r2SCAN (VASP, relaxed, arrangements: 3) gives Si hopping along CH2(for O)-Si⁴⁺-CH2(for O) at a Si(001)/SiO2 interface, model A (around 19: Si-O-Si 144° and 155°) a formation energy relative to the atom in crystalline Si of 3.18 eV and an energy change in the hop of 0.605 eV.

a tunnelling model on r2SCAN (our DFT code, unrelaxed) gives the B-for-Si substitution at plane 3, site 1 (4-fold coordinated by Si) in a-Ti<sub>0.50</sub>Si<sub>0.50</sub>-on-Si contact sample 19 a log10 of the contact resistivity in Ω cm² of -9.29.

a tunnelling model on HSE06 (VASP, unrelaxed) predicts that Sb for Si in plane 1 (site 3, with 4 Co and 2 Si as neighbours) at a contact of amorphous Co0.50Si0.50 on Si, sample 2 has a log10 of the contact resistivity in Ω cm² of -8.91.

PET-MAD (a learned potential) predicts that the Σ11(332) molybdenum grain boundary doped with interstitial carbon (site 1) and with the host atom removed from its largest-volume site has a segregation energy per defect of -0.974 eV and an excess volume of 0.886 Å.

PET-MAD (a learned potential, grain ang: 20, relaxed ang: 15) predicts that Cu Σ3(111) GB + V_Cu (loose site, 2× cell) has a segregation energy per defect of -0.151 eV, a boundary energy of 1.53 J/m² and an excess volume of 0.629 Å.

PET-MAD (a learned potential) predicts that oxygen on a monolayer of Ti on Os(0001) has a O adsorption energy at 1/4 ML of -6.33 eV, a O adsorption energy from 1/4 to 1/2 ML of -6.25 eV, a O adsorption energy from 1/2 to 1 ML of -5.70 eV and a upright O vibration at 1/4 ML of 541 cm⁻¹.

BEEF-vdW (VASP) gives O on Ir(111) under -2% strain a O adsorption energy at 1/4 ML of -1.38 eV, a O adsorption energy from 1/4 to 1/2 ML of -1.02 eV, a O adsorption energy from 1/2 to 1 ML of 0.0446 eV, a change in work function at 1/4 ML of 0.56 eV and a upright O vibration at 1/4 ML of 487 cm⁻¹.

HSE06 (VASP) gives O on Os(0001) under +8% strain a O adsorption energy at 1/4 ML of -3.01 eV, a O adsorption energy from 1/4 to 1/2 ML of -1.97 eV, a O adsorption energy from 1/2 to 1 ML of -0.898 eV and a change in work function at 1/4 ML of 0.19 eV.

r2SCAN (Psi4) gives the insertion of AlCl into the H<sub>3</sub>Si–SnH<sub>3</sub> bond an insertion barrier of 50.85 kJ/mol, a reaction energy of -94.67 kJ/mol and a singlet-triplet gap of the attacker of 251.22 kJ/mol.

r²SCAN predicts that a Σ11(332) grain boundary in Rh has a boundary energy of 1.20 J/m², an excess volume of 0.233 Å and a specific resistance of 0.3095 fΩ m².

RPA (VASP, free layers: 2, k points: 12, layers: 4) gives O on Al(111) under +6% strain a O adsorption energy at 1/4 ML of -4.58 eV.

PET-MAD (a learned potential) gives a Σ13(320) grain boundary in Cu with O for its roomy atom and S for its tight atom, in a 2-fold cell a segregation energy per defect of 0.0154 eV and an excess volume of 0.883 Å.

PET-MAD (a learned potential) gives O<sub>ads</sub> on W(110) (O<sub>2</sub> dose 10 L, dosing temperature 450 K) an adsorption energy of the last O atoms of -4.42 eV and a mean O adsorption energy of -4.79 eV.

CCSD(T) at the basis limit predicts that H<sub>2</sub>(H<sub>3</sub>C)Si–OSi(OH)<sub>3</sub> has a Si-O bond energy of 5.948 eV and a reaction energy with an F atom of -0.763 eV.

PET-MAD (a learned potential) predicts that Si hopping along Si³⁺-O-Si³⁺ at a Si(110)/SiO2 interface, model C (across 36: Si-O-Si 158°) at -4.0% strain has a formation energy relative to the atom in crystalline Si of 4.30 eV and a migration barrier of 0.987 eV.

r2SCAN (VASP, relaxed) predicts that the Al-for-Si substitution at plane 2, site 1 (4-fold coordinated by Si) in a-Zr<sub>0.50</sub>Si<sub>0.50</sub>-on-Si contact sample 1 has a segregation energy from the bulk of -0.936 eV, a shift of the electron barrier of 0.201 eV and a volume added by the dopant of -2.50 Å³.

PET-MAD (a learned potential) predicts that a Σ19(116) grain boundary in W with Cl in hole 1 and Cl in hole 2 has a segregation energy per defect of -2.83 eV, a boundary energy of -0.493 J/m² and an excess volume of 1.02 Å.

HSE06 (VASP, on a learned potential's structure) predicts that thallium moving along the O-Al-O linkage formed by aluminum substitution for Si⁴⁺ at a rough interface between Si(001) and SiO<sub>2</sub>, in a cell of charge -1 (around site 19, Si-O-Si angles of 142° and 132°) has a formation energy relative to the atom in crystalline Si and a host with the same charge of -1.67 eV and a migration barrier of 0.0358 eV.

PET-MAD (a learned potential) gives a (10-11) grain boundary in Ru with a vacancy at the tight site a segregation energy per defect of -1.06 eV, a boundary energy of 1.85 J/m² and an excess volume of 0.396 Å.

HSE06 (our DFT code, unrelaxed) predicts that B in a void on the film side of the a-Ti<sub>0.50</sub>(Si,Ge)0.50/Si<sub>0.5</sub>Ge<sub>0.5</sub> interface (sample 16, site 3, coordinated by 3 Ti, 4 Ge and 1 Si) has a segregation energy from the bulk of -0.563 eV and a shift of the electron barrier of -0.191 eV.

PET-MAD (a learned potential) predicts that an O-covered Pt monolayer on Pt/Al(111) has a O adsorption energy at 1/4 ML of -2.09 eV, a O adsorption energy from 1/4 to 1/2 ML of -1.34 eV, a O adsorption energy from 1/2 to 1 ML of 0.00914 eV and a upright O vibration at 1/4 ML of 417 cm⁻¹.

PET-MAD (a learned potential) gives oxygen on Hf_ML/Sc(0001) a O adsorption energy at 1/4 ML of -7.51 eV, a O adsorption energy from 1/4 to 1/2 ML of -6.99 eV, a O adsorption energy from 1/2 to 1 ML of -6.51 eV and a upright O vibration at 1/4 ML of 454 cm⁻¹.

r²SCAN gives the antimony dopant at void site 2, surrounded by 3 Ti and 6 Si atoms, in an amorphous Ti<sub>0.50</sub>Si<sub>0.50</sub> contact layer on silicon (wide sample 7) a volume added by the dopant of 22.9 Å³, an energy left once the dopant is taken out of 0.0018 eV and a volume change left once the dopant is taken out, in size of 0.29 Å³.

r2SCAN (CP2K, on a learned potential's structure) gives a Σ3(112) grain boundary in Cu with Si in hole 1 a specific resistance of 0.3425 fΩ m².